First-principles data

Within DFT-r2SCAN, BeZn4S3Te2 [No. 160] (biaxially strained by +2% in the (10-10) plane) is found to have a total energy per atom referenced to zero strain of 6.401 meV per atom and a ⟨σ∥⟩ (tension positive) of 2.290 GPa.

Mg2CdZnSe4 [Cm] was studied in DFT-r2SCAN, where its V/N equals 26 Å3/atom.

Within DFT-r2SCAN, Nb2VB4 [No. 71] is found to have a density of states within about 0.2 eV of the Fermi energy of 0.355 states/eV per atom.

Within SOGGA, MgZn4S4Se [No. 160] (biaxially strained by +3% in the (0001) plane) is found to have a total energy per atom referenced to zero strain of 14.47 meV per atom and a ⟨σ∥⟩ (tension positive) of 3.796 GPa.

Within DFT-PBEsol, ZnIn6SnN8 [No. 111] (remark: without LO-TO splitting) is found to have an ω_max(Γ) of 617 cm⁻¹.

Zr2AuAg [No. 99] was studied in AM05, where its density of states within about 0.2 eV of the Fermi energy equals 0.546 states/eV per atom and its average vF equals 4.817 10⁵ m/s.

Within HSE06+D3(BJ), TaWV2S8 [No. 25] (biaxially strained by +0.8% in the (010) plane) is found to have a theoretical VBM–CBM gap of 0.0 eV.

Within GW (G₀W₀@r2SCAN), Ti2Pt2SnSi [No. 160] is found to have a theoretical VBM–CBM gap of 1.2 eV.

KLiTlSb [No. 160] was studied in DFT-r2SCAN, where its mean phonon thermal conductivity κph at a temperature of 300 K equals 0.638 W/m-K, its 300 K lattice thermal conductivity (LTC) transverse to the c axis equals 0.778 W/m-K, its c-axis component of the lattice thermal conductivity tensor at 300 K equals 0.360 W/m-K and its orientation-averaged phonon thermal conductivity at 300 K for isotopically pure material equals 0.644 W/m-K.

Within DFT-HSE06, TaZnAl2 [No. 123] is found to have a density of states within about 0.2 eV of the Fermi energy of 0.329 states/eV per atom and an average vF of 7.724 10⁵ m/s.

InAl2N3 [I-4m2] (+3% uniaxial strain along [110]) was studied in DFT-r2SCAN, where its average transverse strain equals -1.023 %.

chalcopyrite MgSiAs2 [No. 122] (biaxially strained by -3% in the (001) plane) was studied in SevenNet-l3i5+D3(BJ) (machine-learned potential), where its V/N equals 23 Å3/atom.